DFT results

With PET-OMAD-S (machine-learned potential), we obtain for a sheet of WReO6 (-0.5% biaxial strain in its plane) a strain energy of 0.916 meV atom⁻¹ and an average in-plane stress (tensile positive) of -1.695 N/m.
With DFT-PBEsol, we obtain for A15 IrNb3 (biaxially strained by -1.2% in the (001) plane) a strain energy of 8.543 meV atom⁻¹ and an average in-plane stress (σ_xx + σ_yy)/2 (tensile > 0) of -6.440 GPa.
With DFT (LDA), we obtain for Co2GeSi [P21] (+0.75% shear strain between [010] and [001]) a strain energy of 0.220 meV atom⁻¹ and a shear stress τ of 0.863 GPa.
With DFT-PBE, we obtain for In4As3Sb [Amm2] (-3% biaxial strain in the (001) plane) a strain energy of 12.15 meV atom⁻¹ and an average in-plane stress (σ_xx + σ_yy)/2 (tensile > 0) of -2.153 GPa.
Calculations on monoclinic Li2O4S (-1.5% strain applied along the [010] axis) with DFT (r2SCAN) yield a strain energy of 0.486 meV atom⁻¹ and an axial stress under uniaxial loading (tensile positive) of -0.856 GPa.
With MACE-MPA-0 (machine-learned potential), we obtain for ordered In0.375Ga0.625N [Pm, monoclinic] (biaxially strained by +0.5% in the (001) plane) a strain energy of 0.534 meV atom⁻¹ and an average in-plane stress (σ_xx + σ_yy)/2 (tensile > 0) of 1.294 GPa.
Calculations on H4Pt [I41md, tetragonal] (ε_biax = +2% in the (001) plane, all other strains zero) with DFT-PBEsol yield a strain energy of 1.916 meV atom⁻¹ and an average in-plane stress (σ_xx + σ_yy)/2 (tensile > 0) of 2.313 GPa.
With PET-OMAD-S+D3(BJ) (machine-learned potential), we obtain for ordered CuGa0.5Al0.5S2 [I-4, tetragonal] (biaxially strained by +0.75% in the (001) plane) a strain energy of 0.546 meV atom⁻¹ and an average in-plane stress (σ_xx + σ_yy)/2 (tensile > 0) of 0.663 GPa.
With DFT-PBEsol, we obtain for BiNa2O6Ta [P4/mmm, tetragonal] (ε = +2% along [100], all other strain components zero) a strain energy of 5.598 meV atom⁻¹ and an axial stress under uniaxial loading (tensile positive) of 6.100 GPa.
With PET-MAD-S 1.6+D3(BJ) (machine-learned potential), we obtain for BaCCd2Se [P3m1, trigonal] (biaxially strained by +2% in the (0001) plane) a strain energy of 5.530 meV atom⁻¹ and an average in-plane stress (σ_xx + σ_yy)/2 (tensile > 0) of 1.864 GPa.
With PET-OMat-S (machine-learned potential), we obtain for O2SZn3 [Cmc21, orthorhombic] (ε_biax = +1.5% in the (001) plane, all other strains zero) a strain energy of 4.817 meV atom⁻¹ and an average in-plane stress (σ_xx + σ_yy)/2 (tensile > 0) of 3.390 GPa.
With GFN1-xTB (tight binding), we obtain for As2Ga6P3Sb [Cm, monoclinic] (biaxially strained by +2% in the (010) plane) a strain energy of 7.364 meV atom⁻¹ and an average in-plane stress (σ_xx + σ_yy)/2 (tensile > 0) of 2.417 GPa.
Calculations on Al2CuNi [P4/mmm, tetragonal] (+3% strain applied along the [001] axis) with DFT (r2SCAN) (remark: doubtful) yield a strain energy of 2.674 meV atom⁻¹.
Calculations on O6SnSr2Ti [I4/m, tetragonal] (ε = +3% along [001], all other strain components zero) with DFT-PBE yield a strain energy of 8.980 meV atom⁻¹ and an axial stress under uniaxial loading (tensile positive) of 7.356 GPa.
With SevenNet-0 (machine-learned potential), we obtain for L12 FeNi3 [Pm-3m] (+1.5% uniaxial strain along [001]) a strain energy of 0.729 meV atom⁻¹ and an axial stress under uniaxial loading (tensile positive) of 1.461 GPa.
With rVV10, we obtain for ordered W0.5Mo0.5STe [P-6m2, hexagonal] (biaxially strained by -0.8% in the (0001) plane) a strain energy of 1.531 meV atom⁻¹ and an average in-plane stress (σ_xx + σ_yy)/2 (tensile > 0) of -1.466 GPa.
Calculations on GaAl2Sb2As [Imm2] (+1.5% biaxial strain in the (001) plane, other dimensions held) with CHGNet 0.3.0 (machine-learned potential) yield a strain energy of 2.680 meV atom⁻¹ and an average in-plane stress (σ_xx + σ_yy)/2 (tensile > 0) of 1.083 GPa.
With SevenNet-0 (machine-learned potential), we obtain for ordered Na0.5Li0.5NbO3 [R3, rhombohedral] (-3% strain applied along the [0001] axis) a strain energy of 4.943 meV atom⁻¹ and an axial stress under uniaxial loading (tensile positive) of -4.375 GPa.
With PET-OMat-S (machine-learned potential), we obtain for t-O2Zr ([110], [001] shear strain component = +2.25%) a strain energy of 0.347 meV atom⁻¹ and a shear stress τ of 0.419 GPa.
Calculations on AgAuCu2 [P3m1, trigonal] (biaxially strained by -1.2% in the (10-10) plane) with EAM (force field) yield a strain energy of 1.985 meV atom⁻¹ and an average in-plane stress (σ_xx + σ_yy)/2 (tensile > 0) of -1.812 GPa.
Calculations on ordered W0.5Mo0.5Co3 [P-6m2, hexagonal] (-1.5% strain applied along the [11-20] axis) with EAM (force field) yield a strain energy of -25.93 meV atom⁻¹ and an axial stress under uniaxial loading (tensile positive) of 8.468 GPa.
With DFT (r2SCAN), we obtain for antiperovskite CInY3 (ε_biax = +2.4% in the (110) plane, all other strains zero) a strain energy of 16.99 meV atom⁻¹ and an average in-plane stress (σ_xx + σ_yy)/2 (tensile > 0) of 4.597 GPa.
With PET-OMat-S (machine-learned potential), we obtain for NbO6Sr2Ti [P4/mmm, tetragonal] (biaxially strained by -1% in the (001) plane) a strain energy of 2.921 meV atom⁻¹ and an average in-plane stress (σ_xx + σ_yy)/2 (tensile > 0) of -3.690 GPa.
Calculations on CdGeSb2Te5 [P3m1] (-1.5% biaxial strain in the (0001) plane) with rev-vdW-DF2 yield a strain energy of 2.983 meV atom⁻¹ and an average in-plane stress (σ_xx + σ_yy)/2 (tensile > 0) of -0.974 GPa.